Simulation summary

[r²SCAN+rVV10] polar orthorhombic (Pca21) ZrO2 with Er on 6.25% of the cation sites and compensating vacancies on 1.56% of the O sites, (111) film at 0% biaxial strain, one quasi-random Zr30Er2O63 cell, uniform polarization reversal with the polar and spacer layers swapping roles: average displacement of the anions with respect to the cations = 0.528 Å, effective charge of an anion over its travel = -1.97 e
[r²SCAN+rVV10] hydroxylated α-cristobalite SiO2(101) (single silanols, 4.9 OH/nm²), band of the Si-O stretch of OH bonded to Si (mixed with the motion of the slab's own bonds; bend of OH bonded to Si; 5 modes per cell) at the reacting site before the step O-Hf(C5H5)(OH)2* + H2O → O-Hf(OH)3* + CpH (earlier: HfCp(NMe2)3 binds at O-H and loses NMe2 as HNMe2, then H2O replaces the grafted group's NMe2 with OH, releasing HNMe2 (twice)), cell area 1.6 nm² (remark: such values missed their lab check in r2SCAN+rVV10): intensity-weighted centroid of the harmonic frequencies = 933 cm⁻¹, ω_harm (D in place of H) = 914 cm⁻¹